Calculated properties

HSE06 run on hexagonal YInO3 in P6_3cm, no. 185, In-site Tl, 1-in-6 replacement (remark: doubtful: it includes the strain energy of another functional's geometry) finished: substitution energy = 2.59 eV
r2SCAN run on Mn-Pd-Ga compound MnPd2Ga in I4/mmm, no. 139, neutral antisite Pd on the Mn sublattice, 32-atom host supercell finished: mean outward shift of the defect site's first shell of neighbours = 0.011 Å, largest shift of a host atom = 0.079 Å
HSE12s+SOC run on barium gold nitride Ba2AuN in R-3m, no. 166, (11-20) face, d_slab = 18.0 Å finished: calculated band gap = 1.04 eV
r2SCAN run on cubic Laves phase LaPt2, Pt-site Au, 1-in-16 replacement finished: density of states within about 0.4 eV of the Fermi level = 0.488 states/eV per atom
HSE06 run on In7N2PAs4 in Imm2, no. 44 finished: calculated gap between filled and empty levels = 0.046 eV
HSE12s run on La2CoNiO6 in R-3, (11-20) surface, 10.9 Å film (remark: doubtful: the run may have ended in a false, metastable or unconverged electronic or spin state) finished: calculated band gap = 0.00 eV
rSCAN run on InGaPSb in P3m1, Si substituting for P, 11.1% Si finished: density of states within about 0.4 eV of the Fermi level = 0.130 states/eV per atom
rVV10 run on tin selenide SnSe5 in C2/m, no. 12, two-dimensional structure, 2L finished: cleavage energy = 0.43 J/m2
PET-OMat-S (machine-learned potential) run on Ti-Cu-Ga compound Ti6CuGa2 in P-62m, no. 189, neutral Ga vacancy, 27-atom supercell, referenced to the pure elements finished: formation energy = 2.66 eV
vdW-DF-C09 run on AgZnPO4 in I-4, no. 82, P-site Sn, 1-in-5 replacement finished: net spin moment of the cell = 0.989 μB, largest spin moment on one atom = 0.118 μB
mBEEF run on HfNb2Si2, (100) film, about 10 Å thick (on the ordered crystal's own axes), with Zr for the outermost Nb finished: density of states within about 0.2 eV of the Fermi level = 0.644 states/eV per atom
MVS run on geikielite (MgTiO3), Mg-site Bi, 1-in-8 replacement finished: net spin moment of the cell = 0.995 μB, largest spin moment on one atom = 0.450 μB
mBEEF run on scandium chromium arsenide ScCrAs2 in R-3m, no. 166, (11-20) face, d_slab = 5.6 Å (remark: doubtful: it includes the strain energy of another functional's geometry) finished: surface energy = 1.31 J/m2
PBEsol run on TaAs in I41md, W substituting for As, 25% W finished: calculated gap between filled and empty levels = 0.000 eV
r2SCAN+rVV10 run on beta-Si3N4 in P63/m, Nb substituting for Si, 16.7% Nb (remark: doubtful: differences from other cells or methods may come from unequal k-meshes, smearings or other settings) finished: largest spin moment on one atom = 0.101 μB
HSE06 run on tin oxide SnO2 in Pnma, no. 62, (100) face, d_slab = 9.2 Å finished: calculated band gap = 1.88 eV [observed: bulk SnO2 (rutile, P42/mnm): band gap 3.7 eV (0 K)]
optB86b-vdW run on cesium potassium selenide CsKSe5 in Cm, no. 8, neutral Cs vacancy, 28-atom host supercell finished: calculated widest gap near the Fermi level = 0.853 eV, calculated gap between filled and empty levels = 0.000 eV
AM05 run on delta′-NbN in P63/mmc, Lu substituting for Nb, 1 in 18 finished: density of states within about 0.4 eV of the Fermi level = 0.276 states/eV per atom
MS0 run on ThNAt in P4/nmm, no. 129, two-dimensional structure, 2L finished: ionization potential = 5.71 eV
r2SCAN run on Ta-Au compound Ta4Au, (001)-cut slab, ~11 Å slab cut parallel to {110} of the cubic parent structure, with Nb occupying the outermost Ta sites finished: density of states within about 0.2 eV of the Fermi level = 0.770 states/eV per atom
r2SCAN run on InGa2AsSb2 in Cm finished: formation energy = -0.27 eV/atom
HSE06 run on KGeF3 in P21/m, (100) surface, 13.5 Å film finished: calculated band gap = 4.83 eV
HSE06 run on gallium aluminum phosphide Ga2Al5P7 in R3m, no. 160, P-site As (site 5 of 7), 1-in-21 replacement finished: calculated widest gap near the Fermi level = 2.211 eV, calculated gap between filled and empty levels = 2.211 eV
r2SCAN run on D019 MoRh3 (remark: doubtful: it includes the strain energy of another functional's geometry) finished: formation energy = -0.26 eV/atom
r2SCAN run on Sr-Pd-Zn compound Sr4Pd5Zn3 in P-6m2, no. 187 finished: density of states within about 0.4 eV of the Fermi level = 0.364 states/eV per atom
rVV10 run on HfZrS3Se in C2/m, no. 12 finished: hole mass (harmonic mean over directions) = 0.648 m_e, shear modulus (Hill average) = 24.00 GPa, Young's modulus (Hill average) = 59.42 GPa, Poisson's ratio (Hill average) = 0.238
r2SCAN+SOC run on BaScP2O8 in P-3m1, no. 164 finished: density of states within about 0.4 eV of the Fermi level = 0.671 states/eV per atom
r2SCAN+D3(BJ) run on beta-InSe, In-site Na, 1-in-16 replacement finished: lattice constant a = 4.061 Å, lattice constant c = 16.73 Å, mean distance from the doped site to its 4 nearest neighbours = 3.061 Å, change in volume per atom = 0.226 %
r2SCAN run on niobium telluride NbTe2, Nb-site Fe in a sheet, 1-in-12 replacement (remark: doubtful: the cells may be in different spin or electronic states, so their differences needn't come from the stated change) finished: work function = 5.01 eV
SevenNet-l3i5 (machine-learned potential) run on AgZnPS2O2 in C2, no. 5 finished: transverse speed of sound in a polycrystal = 1.894 km/s, elastic Debye temperature = 238.2 K
PBEsol run on GaAl3N2As2 in Pm, no. 6, neutral Ga vacancy, 32-atom supercell, referenced to the pure elements finished: formation energy = 2.43 eV
HSE12s run on Ta2NbW4 in Cm, Hf substituting for Ta (8-fold site), 1 in 8 finished: density of states within about 0.4 eV of the Fermi level = 0.611 states/eV per atom